Crystal; Symmetry; Theory; Modulus of elasticity in shear [GPa]; Modulus of elasticity [GPa]
La₃Pt₄Zn₇; No. 71; r²SCAN; 26; 72
AgTe₂; No. 12; r2SCAN+rVV10; 16; 43
NaCl-type SnAs; -; r2SCAN+rVV10; 44; 110
YSi₃; No. 63; r²SCAN; 64; 156
inverse Heusler Mn₂CoSi; -; r²SCAN; 117; 285
C4H10ONBr; P21/c; r2SCAN+rVV10; 7; 18
HfTe; No. 129; r2SCAN+rVV10; 37; 91
Sc₄SbTe₃; No. 194; r²SCAN; 40; 100